Simulation summary

compound & symmetry & case & theory & work function [eV] & experiment \\
\hline
platinum (10-10) surface & P63/mmc & 9.5 Å film & TM & 5.53 & Pt (Fm-3m): work function = 5.64 eV (polycrystal, photoelectric effect) \\